Computed values

When S$_{Cl}$ (site 2 of 3) in La$_2$H$_2$Cl$_3$I in No. 156 (1-in-12 replacement) is calculated with SevenNet-0+D3(BJ) (machine-learned potential), the substitutional energy is 1.85 eV.

When Al substituting for Pt in SnPtS3Se in C2/m (1 in 8) is calculated with r2SCAN, the substitutional energy is -0.73 eV.

We ran r²SCAN+SOC on Ba$_{La}$ in La$_4$AgGa in No. 124 (1-in-16 replacement) and found that its substitutional energy is 0.46 eV.

We ran HSE06 on Si$_{Rh}$ in RhSn$_2$ in No. 140 (1-in-8 replacement) (remark: doubtful) and found that its substitutional energy is 2.84 eV.

We ran r2SCAN on S substituting for Te (site 5 of 5) in MgCd4Te5 in R3m (1 in 20) and found that its substitutional energy is -0.43 eV.

We ran r2SCAN on Bi substituting for Ni in Ni3Si in Pm-3m (1 in 24) and found that its substitutional energy is 4.71 eV.

We ran r2SCAN on Si$_{Ga}$ (5-fold site) in La$_2$Cu$_4$Ga$_3$Sn in No. 21 (1-in-9 replacement) (remark: doubtful: it includes the strain energy of another functional's geometry) and found that its substitutional energy is -0.48 eV.

When Ge$_{Zn}$ in InGaZnO$_4$ in No. 160 (1-in-4 replacement) is calculated with PBEsol, the substitutional energy is 1.72 eV.

We ran r2SCAN on Ga substituting for Pb (site 1 of 2) in Pb2ZrNbO6 in R3m (1 in 8) and found that its substitutional energy is -0.58 eV.

We ran r²SCAN+SOC on Tl$_{In}$ in Mg$_4$Ag$_3$In in No. 123 (1-in-4 replacement) (remark: doubtful: it includes the strain energy of another functional's geometry) and found that its substitutional energy is 0.17 eV.

We ran r2SCAN on Ta$_{Sc}$ in YSc$_2$Pt$_9$ in No. 123 (1-in-4 replacement) and found that its substitutional energy is 0.93 eV.

When Ru$_{Zn}$ in gahnite (ZnAl$_2$O$_4$) (1-in-4 replacement) is calculated with SevenNet-l3i5 (machine-learned potential), the substitutional energy is 5.24 eV.

We ran PBEsol on Mg$_{Al}$ in Cu$_2$InAlO$_4$ in No. 44 (1-in-4 replacement) and found that its substitutional energy is 1.54 eV.

We ran r2SCAN on Y substituting for Te in TeO3 in R-3c (1 in 8) and found that its substitutional energy is -0.89 eV.

When Ge$_{Si}$ in V$_4$SiSb$_2$ in No. 15 (1-in-4 replacement) is calculated with optB88-vdW (remark: doubtful: it includes the strain energy of another functional's geometry), the substitutional energy is 1.03 eV.

We ran r2SCAN on Cd substituting for In in UNi4In in F-43m (1 in 4) (remark: doubtful: it includes the strain energy of another functional's geometry) and found that its substitutional energy is 0.17 eV.